ZnMgSSe in No. 156 by revPBE => calculated minimum direct band gap 1.787 eV